Computed values

formula, case, functional, remark, shortest Si-O bond distance [Å], max. Si-O bond distance [Å], Si–C bond length [Å]
a-SiO2 (4.1 Si-CH3/nm²), surface Si atom (bonded to 2 O and 2 C; 1.8 Å below the surface's top heavy atom), r2SCAN+rVV10, "one small patch, and a learned potential made the glass", 1.64, 1.65, 1.85